First-principles data

Crystal & System & Functional & Remark & Result \\
\hline
hydrogenated a-Si containing 10 atomic percent hydrogen (represented by H12Si108) & reaction Si-Si + H2 → Si-H + H-Si of one molecule with one Si-Si bond, at a 2.36 Å bond chosen as representative, where the Si under attack is bound to 4 Si and the departing Si to 4 Si, the latter's back bonds at 88°, 102° and 111° to the bond & PBE0-D3(BJ) on r²SCAN+rVV10 geometries & a learned potential made the glass & computed gap of the cell at Γ (before the molecule comes) 2.23 eV; computed gap of the cell at Γ (with the molecule beside it, before it reacts) 2.28 eV; computed gap of the cell at Γ (at the transition state) 2.08 eV; computed gap of the cell at Γ (in the product) 1.68 eV \\
porous organosilicate glass (SiCOH) with two methyl groups to three Si (modelled as Si27C18O45H54) & reaction Si-CH3 + H2O → Si-OH + CH4 of one molecule with one Si-CH3 bond, at one 1.84 Å bond picked for a low product, with the attacked Si bonded to 3 O and 1 C, and the leaving C to 3 H and 1 Si at angles of 110°, 111° and 111° to the bond & r²SCAN+rVV10 & the glass is a bond-switching model & computed gap of the cell at Γ (before the molecule comes) 6.33 eV; computed gap of the cell at Γ (with the molecule beside it, before it reacts) 6.27 eV; computed gap of the cell at Γ (at the transition state) 5.58 eV; computed gap of the cell at Γ (in the product) 6.35 eV \\
hydrogenated amorphous silicon carbonitride (SiCN:H) with 39% H (modelled as Si36N22C28H54) & reaction Si-N + H2S → Si-SH + H-N of one molecule with one Si-N bond, at one 1.71 Å bond picked for a low transition state, with the attacked Si bonded to 4 N, and the leaving N to 1 H and 2 Si at angles of 112° and 127° to the bond & PBE0-D3(BJ) on r²SCAN+rVV10 geometries & the glass is a bond-switching model; the attacked bond doesn't fully break; the product is barely a minimum & computed gap of the cell at Γ (in the product) 5.43 eV \\
amorphous Si-O-C network in which 9% of the atoms are C and none are H (model stoichiometry Si42C10O64) & reaction Si-O + NH3 → Si-NH2 + H-O of one molecule with one Si-O bond, site selected as typical, Si–O distance 1.66 Å, first shell of 3 O and 1 C for the attacked Si and 2 Si for the leaving O, Si–O–Si = 129° & PBE0-D3(BJ) on r²SCAN+rVV10 geometries & the glass is a bond-switching model & computed gap of the cell at Γ (before the molecule comes) 7.16 eV; computed gap of the cell at Γ (with the molecule beside it, before it reacts) 7.10 eV; computed gap of the cell at Γ (at the transition state) 7.17 eV; computed gap of the cell at Γ (in the product) 6.98 eV \\
amorphous SnO2 & reaction Sn-O + HF → Sn-F + H-O of one molecule with one Sn-O bond, at one 2.05 Å bond picked for a low transition state, with the attacked Sn bonded to 5 O, and the leaving O to 3 Sn at angles of 106° and 126° to the bond & r²SCAN+rVV10 & a learned potential made the glass; the molecule falls apart with no barrier; the attacked bond doesn't fully break & computed gap of the cell at Γ (in the product) 1.31 eV \\
amorphous SiO2 with one OH group to six Si (modelled as Si36O75H6) & reaction Si-O + HCl → Si-Cl + H-O of one molecule with one Si-O bond, at one 1.59 Å bond picked as typical, with the attacked Si bonded to 4 O, and the leaving O to 2 Si at an angle of 172° to the bond & r²SCAN+rVV10 & the glass is a bond-switching model; the attacked bond doesn't fully break & computed gap of the cell at Γ (at the transition state) 5.27 eV; computed gap of the cell at Γ (in the product) 5.68 eV \\
phosphosilicate glass (PSG) with P:Si = 1:8 (Si32P4O74 model) & reaction P-O + H2 → P-H + H-O of one molecule with one P-O bond, at one 1.55 Å bond chosen for a low-energy saddle point, where the P under attack has 4 O neighbours and the leaving O has 1 P and 1 Si, its other bond lying at 147° to this one & PBE0-D3(BJ) on r²SCAN+rVV10 geometries & the glass is a bond-switching model & computed gap of the cell at Γ (before the molecule comes) 7.79 eV; computed gap of the cell at Γ (with the molecule beside it, before it reacts) 7.82 eV; computed gap of the cell at Γ (in the product) 7.88 eV \\
a-SiBCN containing 8 at.% H (Si28B24N54C8H10 cell) & reaction B-C + H2O → B-OH + H-C of one molecule with one B-C bond, at one 1.42 Å bond picked for a low transition state, with the attacked B bonded to 1 N and 1 C, and the leaving C to 1 B and 2 Si at angles of 117° and 125° to the bond & PBE0-D3(BJ) on r²SCAN+rVV10 geometries & the glass is a bond-switching model; this glass's gap and easiest reactions may be those of defects; the molecule splits at another bond first; the attacked bond doesn't fully break & computed gap of the cell at Γ (in the product) 4.67 eV \\
amorphous Na2Si2O5 & reaction Na-O + H2O → Na-OH + H-O of one molecule with one Na-O bond, at one 2.48 Å bond picked for a low transition state, with the attacked Na bonded to 4 O, and the leaving O to 1 Si and 3 Na at angles of 96°, 120° and 121° to the bond & PBE0-D3(BJ) on r²SCAN+rVV10 geometries & a learned potential made the glass; leaves out any barrier to the bond's final parting & computed gap of the cell at Γ (at the transition state) 6.10 eV \\
borophosphosilicate glass with three B and two P to 14 Si (modelled as Si28B6P4O75) & reaction Si-O + HF → Si-F + H-O of one molecule with one Si-O bond, at one 1.61 Å bond picked for a low product, with the attacked Si bonded to 4 O, and the leaving O to 1 B and 1 Si at an angle of 130° to the bond & PBE0-D3(BJ) on r²SCAN+rVV10 geometries & the glass is a bond-switching model & computed gap of the cell at Γ (before the molecule comes) 7.73 eV; computed gap of the cell at Γ (with the molecule beside it, before it reacts) 7.76 eV; computed gap of the cell at Γ (at the transition state) 7.69 eV; computed gap of the cell at Γ (in the product) 7.67 eV \\
borosilicate glass with four B to 15 Si (modelled as Si30B8O72) & reaction B-O + NH3 → B-NH2 + H-O of one molecule with one B-O bond, at one 1.37 Å bond picked for a low product, with the attacked B bonded to 3 O, and the leaving O to 2 B at an angle of 130° to the bond & PBE0-D3(BJ) on r²SCAN+rVV10 geometries & the glass is a bond-switching model & computed gap of the cell at Γ (before the molecule comes) 8.28 eV; computed gap of the cell at Γ (with the molecule beside it, before it reacts) 7.52 eV; computed gap of the cell at Γ (at the transition state) 6.81 eV; computed gap of the cell at Γ (in the product) 7.05 eV \\
Al2O3 in the amorphous state & reaction Al-O + CH3OH → Al-OCH3 + H-O of one molecule with one Al-O bond, at one representative 1.91 Å Al–O bond, attacked Al coordinated by 5 O, leaving O by 4 Al at 91°, 92° and 156° to that bond & r²SCAN+rVV10 & a learned potential made the glass & computed gap of the cell at Γ (before the molecule comes) 4.46 eV; computed gap of the cell at Γ (with the molecule beside it, before it reacts) 4.49 eV \\
HfSiO4 in the amorphous state & reaction Hf-O + HCl → Hf-Cl + H-O of one molecule with one Hf-O bond, scissile bond 2 Å, one site picked for a low-lying TS, Hf reaction center bound to 6 O, departing O bound to 1 Si and 1 Hf at 164° from the scissile bond & PBE0-D3(BJ) on r²SCAN+rVV10 geometries & a learned potential made the glass & computed gap of the cell at Γ (before the molecule comes) 6.72 eV \\
a-SiOCN containing 11 at.% H (Si40O40N18C10H14 cell) & reaction Si-N + HCl → Si-Cl + H-N of one molecule with one Si-N bond, one reaction site chosen for its low-lying saddle point, scissile bond 1.72 Å, target Si with a first shell of 1 O and 3 N, leaving N with 1 H and 2 Si at 116° and 116° to the scissile bond & r²SCAN+rVV10 & the glass is a bond-switching model; the highest of 2 saddles; the attacked bond doesn't fully break & computed gap of the cell at Γ (at the transition state) 4.34 eV \\
amorphous Y2Si2O7 & reaction Si-O + H2O → Si-OH + H-O of one molecule with one Si-O bond, at one 1.57 Å bond picked for a low transition state, with the attacked Si bonded to 4 O, and the leaving O to 1 Si and 1 Y at an angle of 139° to the bond & PBE0-D3(BJ) on r²SCAN+rVV10 geometries & a learned potential made the glass & computed gap of the cell at Γ (before the molecule comes) 6.71 eV; computed gap of the cell at Γ (with the molecule beside it, before it reacts) 6.73 eV \\
Zr2Al2O7 in the amorphous state & reaction Zr-O + H2O → Zr-OH + H-O of one molecule with one Zr-O bond, one 1.97 Å bond screened for low product energy, nearest neighbours 6 O for the attacked Zr and 3 Zr for the leaving O, whose remaining bonds lie 104° and 146° from this one & PBE0-D3(BJ) on r²SCAN+rVV10 geometries & a learned potential made the glass & computed gap of the cell at Γ (before the molecule comes) 6.20 eV \\